First-principles data

Task: estimate the hybrid DFT (HSE06) result for Ga$_{\mathrm{B}}$ in zinc-blende boron nitride.
Answer: distance from the Ga atom to its nearest neighbour, N (charge 0) 1.78 Å and displacement of the Ga atom from the lattice site (charge 0) 0.00 Å